Computed values

When orthorhombic ordered PtGe0.5Si0.5 (Pmc21, orthorhombic) ((001) in-plane biaxial strain of -2%) is calculated with revTPSS, the density of states within about 0.2 eV of the Fermi energy is 0.238 states/eV per atom.